Calculated properties

ordered Rb0.25K0.75NO3 [R32, no. 155]
functional: HSE06
calculated band gap: 5.11 eV

Na2Sr3US6 [C2/m, no. 12]
functional: r²SCAN+rVV10
calculated band gap: 0.94 eV